At the vdW-DF2 level, N2 adsorbed on bare Ru(0001) (coverage 0.99 per nm², intact) (remark: the same calculation in r2SCAN+rVV10 missed its lab check) shows an adsorption energy (negative if bound) of -0.47 eV. At the B2GP-PLYP-D3(BJ)//ωB97X-D3(BJ) level, the gas-phase dissociative electron attachment e⁻ + MoOCl(OEt) → MoO(OEt) + Cl⁻ (remark: not checked against measurements) shows a thermochemical threshold energy at 0 K of 0.86 eV. At the HSE06 on r2SCAN geometries level, an O atom (bonded to 2 In and 1 Zn; 2.99 Å from the defect) at an O vacancy holding two H (charge 0; as two H on metals; the missing O was bonded to 1 In and 2 Ga; nearest metals Ga at 1.6 Å, In at 2.2 Å, Ga at 2.5 Å, Zn at 2.9 Å and Ga at 3.6 Å) in amorphous InGaZnO4 of low density (5.53 g/cm³) (remark: such values missed their lab check; a learned potential made the glass) shows a quadrupole coupling C_Q of ¹⁷O of 5.97 MHz. According to r2SCAN+rVV10, a loss peak (mostly the O-H stretch of OH bonded to two Al; the lower in wavenumber of 2 such) in the infrared difference spectrum (after less before, reacting groups only, field normal to the surface, 20 cm-1 line width) of the step O-H* + HfCl4 → O-HfCl3* + HCl on hydroxylated α-Al2O3(0001) with a bridging OH density of 15.3 nm⁻² (1.4 nm² supercell) (remark: not checked against measurements; the product may have lower forms) has an infrared intensity lost (per cell, as that of one line of the same height) of 16 km/mol. According to RPBE//rev-vdW-DF2, the Ti(CH3)2Cl2* + H* -> Ti(CH3)Cl2* + CH4* step on the Al-terminated Al3Ti(110) slab has an activation barrier from the separately adsorbed reactants of 0.76 eV. According to RPBE//r2SCAN+rVV10, initially bare Al(111), after adsorbing 21.8 H per nm² (0.83 nm² cell) (remark: a rebuilt layer, which a real surface needn't reach; r2SCAN+rVV10 missed its lab check on level shifts) has a work function of 4.18 eV and a change in work function from the unmodified surface of 0.16 eV. According to HSE06, a regular Al-O bond near the interface of Al2O3 on Al0.25Ga0.75N(0001) (1.6 Å into the amorphous Al2O3 from interface 1, the Ga face, (0001), of Al0.25Ga0.75N against Al2O3, total charge 0, reaction: among the atoms of Al-O + HF, a step that breaks O-Al, Al-F, O-H and Al-F and forms O-H, O-Al, Al-F and Al-F) (remark: one path at one site in one model; a more direct path may be much lower; not checked against measurements) has an energy of the transition state relative to the neutral site alone and HF in the gas of 1.60 eV. According to transition-state theory on HSE06-D3(BJ)//r2SCAN+rVV10, the reaction Ru(PhEt)(Et-chd·H)* + H2 → Ru(Et-chd·H)(H2)* + PhEt on noncrystalline SiO2 having OH at an areal density of 4.1 per nm², plus the surface species produced by O-H* + Ru(PhEt)(Et-chd) → O-Ru(PhEt)(Et-chd·H)* (at a gas pressure of 10 Pa, in a 1.45 nm² simulation cell) (remark: not checked against measurements; a lower path may exist; from a constrained structure, not a true saddle; one patch of a glass that a learned potential made; the precursor's own reaction is doubtful; the slab has a lower form; with estimated vibrations) has a log10 of the net rate per site in s⁻¹, ignoring competing reactions (150 °C) of -19.0, a log10 of the net rate per site in s⁻¹, ignoring competing reactions (250 °C) of -14.7, a log10 of the net rate per site in s⁻¹, ignoring competing reactions (350 °C) of -11.7 and a log10 of the net rate per site in s⁻¹, ignoring competing reactions (450 °C) of -9.6. According to HSE06 on r2SCAN geometries, a Zn atom (bonded to 4 O; 3.54 Å from the defect) at an O vacancy (charge +2; the missing O was bonded to 2 In, 1 Ga and 1 Zn; nearest metals In at 2.3 Å, In at 2.3 Å, Zn at 2.5 Å, Ga at 2.9 Å and In at 3.3 Å) in a-InGaZnO (In:Ga:Zn = 5:1:3) (remark: such values missed their lab check; a learned potential made the glass; the structure isn't a minimum in HSE06; includes a lasting rearrangement of the glass) has a quadrupole coupling C_Q of ⁶⁷Zn of 26.9 MHz. At the r²SCAN level, a Mo atom (bonded to 1 O at 2.12 Å, 8 Mo at 2.61 to 3.17 Å and 2 Al at 2.66 to 3.06 Å; in the electrode's outer plane) in a stack of Al2O3 (amorphous) between the (110) faces of two molybdenum electrodes (remark: one small model of the interface; the stack has a lower, rebuilt form) shows a Bader charge of Mo (ground state) of -0.06 e. At the rev-vdW-DF2 level, W(N(CH3)2) adsorbed on Si-terminated tetragonal WSi2(112) shows a shortest bond from adsorbate W to surface Si of 2.51 Å, a shortest bond from adsorbate W to surface W of 3.25 Å, a W-N bond length within the adsorbate of 1.95 Å and a longest C-N bond length within the adsorbate of 1.46 Å. According to HSE06+D3(BJ)//r2SCAN+rVV10, Sn_4 on clean Si(100)-p(2×2) with buckled dimers (unreacted with the surface) (remark: the same calculation in r2SCAN+rVV10 missed its lab check; the flat form isn't level) has an energy of the heaped or upright form less the flat-lying form of 1.29 eV.